Computed values

compound & space group & system & functional & remark & result \\
\hline
orthorhombic Ca₂Si & - & +3.6% [100]/[010] shear strain & GGA-PBEsol & without LO-TO splitting & highest zone-center phonon 265 cm-1 \\
In3 O6 Sc1 & Cm & - & GGA-PBEsol & - & hole mass (harmonic mean over directions) 2.253 m_e \\
Bi1 S3 Sb3 Te3 & - & ultrathin sheet & HSE & - & theoretical smallest direct gap 1.423 eV \\
Ge1 Ni1 Pd1 Si1 & Pmn2₁ & biaxially strained by +1% in the (100) plane, cell otherwise fixed & revPBE & - & density of states within about 0.2 eV of the Fermi level 0.339 states/eV per atom; energy relative to the unstrained cell 2.608 meV/atom; mean in-plane stress, positive in tension 2.710 GPa \\
Hf1 O4 Zr1 & P4̄m2 & uniaxial [110] strain of +1% & vdW-DF2 & - & volume 12.2 Å³/atom \\
C2 Ge2 Pb1 Si3 & P3m1 & cell parameters taken from HfSi₃C₂Ge₂ & GGA-PBE & - & density of states within about 0.2 eV of the Fermi level 0.190 states/eV per atom \\
Cd2 Ge1 O6 Si1 & R3 & uniaxial [0001] strain of +1.6% & r²SCAN & - & lattice constant a 4.984 Å; lattice constant c 15.25 Å; density 6.403 g/cm³; mean distance to the nearest neighbour 1.893 Å; shortest distance from Cd to its first shell of neighbours 2.189 Å; longest distance from Cd to its first shell of neighbours 2.195 Å \\
LuPd2 & I4/mmm & on the lattice of LuAg2 & TPSS & - & density of states within about 0.2 eV of the Fermi level 0.601 states/eV per atom \\
Mo3 S8 V1 & Imm2 & - & r²SCAN+rVV10 & - & theoretical band gap 0.00 eV \\
Ba1 Hf3 O9 Sr2 & P4/mmm & - & GGA-PBE & - & volume 14.3 Å³/atom \\
Cl1 Pb1 Sb1 Sn1 & R3m & under biaxial strain of -1% in the (0001) plane & GGA-PBEsol & - & theoretical band gap 0.00 eV \\
w-BN & P6₃mc & uniaxial [11̄00] strain of +2.4% & GGA-PBE & - & hole mass (harmonic mean over directions) 0.692 m_e; energy relative to the unstrained cell 9.091 meV/atom; uniaxial stress, positive in tension 20.41 GPa \\
Co1 Mn3 Ni4 & Cmmm & under biaxial strain of +1.6% in the (001) plane & vdW-DF & - & magnetic moment 1.84 μB/atom \\
Al1 O2 Rb1 & Fd3̄m & under biaxial strain of -1.5% in the (110) plane & DFT-LDA & - & theoretical band gap 3.21 eV \\
NdPd2Si2 & I4/mmm & +2.4% biaxial strain in the (001) plane, other dimensions held & WC & - & density of states within about 0.2 eV of the Fermi level 3.449 states/eV per atom; spin polarisation near the Fermi level 81.76 %; largest spin moment on one atom 3.223 μB \\
Br1 Cl4 Na5 & I4/mmm & - & GGA-PBE & - & electron effective mass 0.38 m_e \\